Computed values

antifluorite potassium telluride by r²SCAN => shear modulus G 7 GPa, tensile modulus 18 GPa
intermetallic Ti2Sn (P63/mmc, #194) by r²SCAN => shear modulus G 67 GPa, tensile modulus 170 GPa
Sr2CaTeO6 (P21/c, #14) by r²SCAN => shear modulus G 65 GPa, tensile modulus 165 GPa
CaAgSb (P63/mmc) by r2SCAN+rVV10 => shear modulus G 30.6 GPa, tensile modulus 77.2 GPa
Sc2SbO (Pmmn, #59) by r²SCAN => shear modulus G 33 GPa, tensile modulus 90 GPa
europium mercury oxide (Eu3HgO) (Pm-3m, #221) by r²SCAN => shear modulus G 27.7 GPa, tensile modulus 70 GPa
rubidium sodium cadmium oxide (RbNaCdO2) (C2/c, #15) by r²SCAN => shear modulus G 14 GPa, tensile modulus 40 GPa
DyMn6GaGe5 (P-6m2) by r²SCAN => shear modulus G 71 GPa, tensile modulus 166 GPa
rutile nickel fluoride by r2SCAN+U => shear modulus G 43 GPa, tensile modulus 117 GPa [observed: shear modulus 45.9 GPa]
magnesium zinc sulfide (MgZn3S4) (P-43m, #215) by r²SCAN => shear modulus G 30 GPa, tensile modulus 80 GPa
Ba3S4I2 (C2/c, #15) by r2SCAN+rVV10 => shear modulus G 15 GPa, tensile modulus 40 GPa
Na2Cu5Si4O14 (P-1, #2) by r2SCAN+U => shear modulus G 42 GPa, tensile modulus 104 GPa
potassium strontium beryllium fluoride (K2SrBe2F8) (R-3m, #166) by r²SCAN => shear modulus G 22 GPa, tensile modulus 58 GPa
intermetallic MnGaAl3 (R-3m, #166) by r²SCAN => shear modulus G 61 GPa, tensile modulus 147 GPa
TiAsTe (Immm) by revTPSS => shear modulus G 74.8 GPa, tensile modulus 176 GPa
CuNiSe2 (P-1) by r²SCAN => shear modulus G 29 GPa, tensile modulus 76 GPa
intermetallic RbZnBi (P63/mmc, #194) by r2SCAN+rVV10 => shear modulus G 17 GPa, tensile modulus 41 GPa
titanium cobalt phosphide (TiCoP) (Pnma, #62) by r²SCAN => shear modulus G 142 GPa, tensile modulus 352 GPa
kagome-staircase manganese orthovanadate by r2SCAN+U => shear modulus G 50 GPa, tensile modulus 132 GPa
nickel gallium germanide (Ni2GaGe) (P21, #4) by r2SCAN+rVV10 => shear modulus G 57 GPa, tensile modulus 154 GPa
intermetallic Co4Ni3 (I4/mmm, #139) by r²SCAN => shear modulus G 108 GPa, tensile modulus 278 GPa
V3Si2O8 (Pc, #7) by r2SCAN+U => shear modulus G 99 GPa, tensile modulus 252 GPa
Ag2Al2SeS3 (C2, #5) by r2SCAN+rVV10 => shear modulus G 17 GPa, tensile modulus 48 GPa
copper niobium fluoride (CuNbF6) (P42/mcm, #132) by r2SCAN+rVV10 => shear modulus G 13 GPa, tensile modulus 36 GPa